Simulation summary

We ran PET-OMat-S+D3(BJ) (machine-learned potential) on Mg8S4Se3Te (P3m1) (+1.5% biaxial strain in the (0001) plane) and found that its E_strain is 3.008 meV/atom and its ⟨σ_∥⟩ (tension positive) is 1.257 GPa.

We ran MACE-MPA-0+D3(BJ) (machine-learned potential) on Mo2S3Se (P-3m1, No. 164) (shear strain of +3% between the [1-100] and [11-20] directions) and found that its E_strain is 5.413 meV/atom and its τ is 3.140 GPa.